Computed values

We ran PBE0-D3(BJ)//ωB97X-D3(BJ) on the electron-induced cleavage of a free ZnF(OH) molecule into neutral ZnF, the OH⁺ fragment ion and 2 outgoing electrons (remark: not checked against measurements) and found that its thermochemical threshold at 0 K is 16.92 eV.